First-principles data

Task: estimate the r2SCAN-D4/SMD//B3LYP-D4 result for the oxidation of the germanium model compound Ge(GeH₃)₂(OH)–GeH₃ at its Ge–Ge bond by the HO₂⁻ anion in water (extra explicit H2O: 3, etchant: 1 mol/L, path: alternative to lowest found, mechanism: multistep oxidation) (remark: this method missed its lab check; rough, as a constrained structure stands in for a saddle; ωB97M-V's barriers for Ge and SiGe are far above those from measured etch rates).
Answer: Gibbs free energy barrier at 25 °C (largest rise from the reactants or any preceding minimum) 38.5 kJ mol⁻¹

Task: estimate the r2SCAN-D4/SMD//B3LYP-D4 result for the aqueous cleavage of the Sc-N bond of Sc(OH)2(H2O)-NHSc(OH)2(H2O) (a cluster model of ScN) by H2O2 (keeping its O-O bond) (3 further explicit waters, etchant at 1 mol/L, a path on which the metal first binds the new group) (remark: this method missed its lab check; the metal has fewer neighbors than in many solids, so may react far more easily than its film; the metal may hold too few waters; ωB97M-V's barriers on metals are below measured ones; forms with a further bridge, which can be much lower, were left out).
Answer: Gibbs free energy barrier at 25 °C (largest rise from the reactants or any preceding minimum) 53.7 kJ mol⁻¹ and base-10 logarithm of the per-bond Eyring rate in s⁻¹ at 25 °C and an etchant concentration of 1 mol L⁻¹ 3.4

Q: What does ωB97M-V/SMD//B3LYP-D4 give for Ge–H bond rupture by H2O attack on the Ge model cluster GeH(GeH₃)₂–H in liquid water (microsolvated by 3 additional waters, in pure water, direct adduct-free channel) (remark: this method missed its lab check; ωB97M-V's barriers for Ge and SiGe are far above those from measured etch rates)?
A: The Gibbs free energy barrier at 25 °C (largest rise from the reactants or any preceding minimum) is 189.2 kJ mol⁻¹ and the per-bond log10 TST rate (rate in s⁻¹) in water alone at T = 25 °C is -20.4.

Task: estimate the r2SCAN-D4/SMD//B3LYP-D4 result for the silicon nitride wet-etch step in which aqueous H₃O⁺ breaks the Si-N bond of the model cluster Si(NH₂)₂F-NHSiH₃ by acid hydrolysis (no further explicit waters, etchant at 1 mol/L, an alternative to the lowest path found, associative path) (remark: this method missed its lab check; with so few waters the separated reactants lie too high, so the etchant seems too reactive; ωB97M-V's Si-N barriers are far below those from measured etch rates).
Answer: Gibbs free energy barrier at 25 °C (largest rise from the reactants or any preceding minimum) 133.3 kJ mol⁻¹

Q: What does LC-ωPBE-D3(BJ)/SMD//B3LYP-D4 give for the aqueous cleavage of the Si-Si bond of Si(AsH2)(SiH3)(OH)-SiH3 (a cluster model of silicon with arsenic) by water (microsolvated by 3 additional waters, in pure water, direct adduct-free channel) (remark: this method missed its lab check)?
A: The Gibbs free energy barrier at 25 °C (largest rise from the reactants or any preceding minimum) is 122.4 kJ mol⁻¹ and the per-bond log10 TST rate (rate in s⁻¹) in water alone at T = 25 °C is -8.7.

Task: estimate the r2SCAN-D4/SMD//B3LYP-D4 result for the aqueous cleavage of the Si-O bond of Si(CH3)-O at a corner of the cage Si4O6, whose other corners bear H (a cluster model of a low-k organosilicate) by water (microsolvated by 3 additional waters, in pure water, direct adduct-free channel) (remark: this method missed its lab check).
Answer: Gibbs free energy barrier at 25 °C (largest rise from the reactants or any preceding minimum) 70.0 kJ mol⁻¹ and per-bond log10 TST rate (rate in s⁻¹) in water alone at T = 25 °C 0.5

Task: estimate the LC-ωPBE-D3(BJ)/SMD//B3LYP-D4 result for the aqueous cleavage of the Si-H bond of Si(AsH2)(SiH3)(OH)-H (a cluster model of silicon with arsenic) by HF (microsolvated by 3 extra waters, 1 mol/L etchant, associative route) (remark: this method missed its lab check).
Answer: Gibbs free energy barrier at 25 °C (largest rise from the reactants or any preceding minimum) 68.2 kJ mol⁻¹ and base-10 logarithm of the per-bond Eyring rate in s⁻¹ at 25 °C and an etchant concentration of 1 mol L⁻¹ 0.8

Q: What does r2SCAN-D4/SMD//B3LYP-D4 give for aqueous B-N scission with OH⁻ as the etching species (B(OH)₂-NHSiH₃ cluster for SiBN) (microsolvated by 3 extra waters, 1 mol/L etchant, associative route) (remark: this method missed its lab check)?
A: The Gibbs free energy barrier at 25 °C (largest rise from the reactants or any preceding minimum) is 55.4 kJ mol⁻¹ and the base-10 logarithm of the per-bond Eyring rate in s⁻¹ at 25 °C and an etchant concentration of 1 mol L⁻¹ is 3.1.

Q: What does r2SCAN-D4/SMD//B3LYP-D4 give for the aqueous cleavage of the Si-O bond of Si(CH3)2-O in the ring Si(CH3)2O(SiH2O)2 (a cluster model of a low-k organosilicate) by water (3 further explicit waters, in pure water, direct path with no adduct) (remark: this method missed its lab check)?
A: The Gibbs free energy barrier at 25 °C (largest rise from the reactants or any preceding minimum) is 120.6 kJ mol⁻¹ and the per-bond log10 TST rate (rate in s⁻¹) in water alone at T = 25 °C is -8.3.

Task: estimate the PBE0-D3(BJ)/SMD//B3LYP-D4 result for the aqueous cleavage of the Ge-O bond of Ge(OH)3-OSiH3 (a cluster model of SiGe's oxide) by NH2OH (by its O) (3 additional explicit H₂O, etchant at 1 mol L⁻¹, alternative pathway (associative) rather than the lowest found) (remark: this method missed its lab check).
Answer: Gibbs free energy barrier at 25 °C (largest rise from the reactants or any preceding minimum) 58.4 kJ mol⁻¹

Task: estimate the DLPNO-CCSD(T)/CBS//B3LYP-D4 plus ωB97M-V/SMD solvation result for the aqueous cleavage of the Si-Si bond of Si(SiH3)(OH)2-SiH3 (a cluster model of silicon) by water (helped by F⁻) (3 further explicit waters, etchant at 1 mol/L, associative path) (remark: this method missed its lab check).
Answer: Gibbs free energy barrier at 25 °C (largest rise from the reactants or any preceding minimum) 77.8 kJ mol⁻¹ and base-10 logarithm of the per-bond Eyring rate in s⁻¹ at 25 °C and an etchant concentration of 1 mol L⁻¹ -0.8

Task: estimate the LC-ωPBE-D3(BJ)/SMD//B3LYP-D4 result for HF attack on Si(OH)F₂-CH₂SiH₃ (a cluster representing SiC or SiCO) in water leading to Si–C cleavage (microsolvated by 3 extra waters, 1 mol/L etchant, associative route) (remark: this method missed its lab check).
Answer: Gibbs free energy barrier at 25 °C (largest rise from the reactants or any preceding minimum) 147.6 kJ mol⁻¹ and base-10 logarithm of the per-bond Eyring rate in s⁻¹ at 25 °C and an etchant concentration of 1 mol L⁻¹ -13.1

Task: estimate the r2SCAN-D4/SMD//B3LYP-D4 result for the aqueous cleavage of the Si-Si bond of Si(SiH3)F2-SiH3 (a cluster model of silicon) by water (helped by HF) (3 further explicit waters, etchant at 1 mol/L, associative path) (remark: this method missed its lab check).
Answer: Gibbs free energy barrier at 25 °C (largest rise from the reactants or any preceding minimum) 89.5 kJ mol⁻¹ and base-10 logarithm of the per-bond Eyring rate in s⁻¹ at 25 °C and an etchant concentration of 1 mol L⁻¹ -2.9

Q: What does r2SCAN-D4/SMD//B3LYP-D4 give for the aqueous cleavage of the Si-C bond of SiF3-CH3 (a cluster model of a low-k organosilicate) by F⁻ (no further explicit waters, etchant at 1 mol/L, associative path) (remark: this method missed its lab check; rough, as its top isn't a saddle; B3LYP-D4 and ωB97M-V disagree, so the saddle may be misplaced; with so few waters the separated reactants lie too high, so the etchant seems too reactive)?
A: The Gibbs free energy barrier at 25 °C (largest rise from the reactants or any preceding minimum) is 242.5 kJ mol⁻¹ and the base-10 logarithm of the per-bond Eyring rate in s⁻¹ at 25 °C and an etchant concentration of 1 mol L⁻¹ is -29.7.

Task: estimate the ωB97M-V/SMD//B3LYP-D4 result for aqueous Si-O scission with H₂PO₄⁻ as the etching species (Si(OSiH₃)F₂-OSiH₃ cluster for SiO₂) (1 M etchant plus 3 more explicit water molecules, associative channel, second alternative to the lowest channel identified) (remark: this method missed its lab check).
Answer: Gibbs free energy barrier at 25 °C (largest rise from the reactants or any preceding minimum) 44.6 kJ mol⁻¹

Task: estimate the ωB97M-V/SMD//B3LYP-D4 result for aqueous-phase scission of the zirconium–oxygen bond in ZrF₃-OZr(OH)₃ (a molecular model for ZrO₂) by H₂O₂ (whose oxygen–oxygen bond stays intact) (microsolvated by 3 additional H2O, etchant at 1 M, associative route (new group binds the metal first), not the lowest identified) (remark: this method missed its lab check; the metal has fewer neighbors than in many solids, so may react far more easily than its film; the metal may hold too few waters; ωB97M-V's barriers on metals are below measured ones; forms with a further bridge, which can be much lower, were left out).
Answer: Gibbs free energy barrier at 25 °C (largest rise from the reactants or any preceding minimum) 51.5 kJ mol⁻¹

Q: What does DLPNO-CCSD(T)/CBS//B3LYP-D4 plus ωB97M-V/SMD solvation give for aqueous Si-Ge scission with HF₂⁻ as the etching species (Si(GeH₃)(OH)₂-GeH₃ cluster for SiGe) (microsolvated by 3 extra waters, 1 mol/L etchant, associative route) (remark: this method missed its lab check; ωB97M-V's barriers for Ge and SiGe are far above those from measured etch rates)?
A: The Gibbs free energy barrier at 25 °C (largest rise from the reactants or any preceding minimum) is 59.7 kJ mol⁻¹ and the base-10 logarithm of the per-bond Eyring rate in s⁻¹ at 25 °C and an etchant concentration of 1 mol L⁻¹ is 2.3.

Q: What does PBE0-D3(BJ)/SMD//B3LYP-D4 give for the aqueous cleavage of the In-O bond of In(OH)2(H2O)-OIn(OH)2(H2O) (a cluster model of In2O3) by OH⁻ (3 further explicit waters, etchant at 1 mol/L, hydrolysis) (remark: this method missed its lab check; the metal has fewer neighbors than in many solids, so may react far more easily than its film; the metal may hold too few waters; ωB97M-V's barriers on metals are below measured ones; forms with a further bridge, which can be much lower, were left out)?
A: The Gibbs free energy barrier at 25 °C (largest rise from the reactants or any preceding minimum) is 21.2 kJ mol⁻¹ and the base-10 logarithm of the per-bond Eyring rate in s⁻¹ at 25 °C and an etchant concentration of 1 mol L⁻¹ is 9.1.

Q: What does LC-ωPBE-D3(BJ)/SMD//B3LYP-D4 give for the Ge–Ge bond-breaking reaction of N(CH₃)₄⁺/OH⁻ with GeH₂(GeH₃)-GeH₃, a cluster model for germanium, in water (3 more waters included explicitly, 1 mol dm⁻³ etchant with its components already associated, proceeds directly with no adduct) (remark: this method missed its lab check; ωB97M-V's barriers for Ge and SiGe are far above those from measured etch rates)?
A: The Gibbs free energy barrier at 25 °C (largest rise from the reactants or any preceding minimum) is 107.2 kJ mol⁻¹ and the log10 of the pseudo-first-order Eyring rate constant per bond in s⁻¹ at 25 °C and 1 mol/L preassociated etchant is -6.0.

Task: estimate the DLPNO-CCSD(T)/CBS//B3LYP-D4 plus ωB97M-V/SMD solvation result for the aqueous SiCl(OH)₂-Cl + HF reaction (Si-Cl cleavage) (microsolvated by 3 extra waters, 1 mol/L etchant, associative route) (remark: this method missed its lab check).
Answer: Gibbs free energy barrier at 25 °C (largest rise from the reactants or any preceding minimum) 54.2 kJ mol⁻¹ and base-10 logarithm of the per-bond Eyring rate in s⁻¹ at 25 °C and an etchant concentration of 1 mol L⁻¹ 3.3

Q: What does r2SCAN-D4/SMD//B3LYP-D4 give for Si-O bond breaking by aqueous F⁻ etchant in the Si(OH)₃-OTi(OH)₃ cluster model of Ti silicate (microsolvated by 3 extra waters, 1 mol/L etchant, associative route) (remark: this method missed its lab check; the metal has fewer neighbors than in many solids, so may react far more easily than its film; the metal may hold too few waters; forms with a further bridge, which can be much lower, were left out)?
A: The Gibbs free energy barrier at 25 °C (largest rise from the reactants or any preceding minimum) is 51.2 kJ mol⁻¹ and the base-10 logarithm of the per-bond Eyring rate in s⁻¹ at 25 °C and an etchant concentration of 1 mol L⁻¹ is 3.8.

Task: estimate the LC-ωPBE-D3(BJ)/SMD//B3LYP-D4 result for the aqueous oxidation of the Si-Si bond of Si(OH)3-SiH3 (a cluster model of silicon) by H2O2 with HF (3 further explicit waters, etchant at 1 mol/L, its parts already together, an alternative to the lowest path found, multistep oxidation) (remark: this method missed its lab check).
Answer: Gibbs free energy barrier at 25 °C (largest rise from the reactants or any preceding minimum) 125.8 kJ mol⁻¹

Task: estimate the LC-ωPBE-D3(BJ)/SMD//B3LYP-D4 result for the aqueous cleavage of the In-N bond of [In(OH)3-NH2]⁻ (a cluster model of InN in an alkali) by H2O2 (keeping its O-O bond) (3 additional explicit waters, etchant concentration 1 mol/L, via initial coordination of the entering group to the metal) (remark: this method missed its lab check; the metal has fewer neighbors than in many solids, so may react far more easily than its film; the metal may hold too few waters; ωB97M-V's barriers on metals are below measured ones).
Answer: Gibbs free energy barrier at 25 °C (largest rise from the reactants or any preceding minimum) 36.4 kJ mol⁻¹ and base-10 logarithm of the per-bond Eyring rate in s⁻¹ at 25 °C and an etchant concentration of 1 mol L⁻¹ 6.4

Q: What does ωB97M-V/SMD//B3LYP-D4 give for the aqueous cleavage of the Si-O bond of SiF-O at a corner of the cage Si4O6, whose other corners bear H (a cluster model of SiO2) by HF2⁻ (3 further explicit waters, etchant at 1 mol/L, an alternative to the lowest path found, associative path) (remark: this method missed its lab check)?
A: The Gibbs free energy barrier at 25 °C (largest rise from the reactants or any preceding minimum) is 33.2 kJ mol⁻¹.